[r²SCAN+rVV10] Y₄NiRh₃BiTe₃ (101̄1) (space group R3m), spin polarization neglected (remark: may be polar): surface energy γ = 1.3 J/m²
[PBEsol] CrB₂ (101̄4) (space group R3̄m), spin polarization neglected: surface energy γ = 2.8 J/m²
[PBEsol] MgPt₂Be₂ (101) (space group P4₂/mnm): surface energy γ = 1.8 J/m²
[PBEsol] Mo₃B₄ (150) (space group Immm): surface energy γ = 2.4 J/m²
[LDA] cubic Laves phase TaCr₂ (111), spin polarization neglected: surface energy γ = 3.8 J/m²
[r²SCAN+rVV10] Ca₃BiTe₂ (011̄3) (space group P3̄m1): surface energy γ = 0.6 J/m²
[r²SCAN] Sc₇Ti₄N₁₂ (212̄) (space group P1̄): surface energy γ = 1.3 J/m²
[r²SCAN+rVV10] RhH₃ (010) (space group Cmcm): surface energy γ = 0.2 J/m²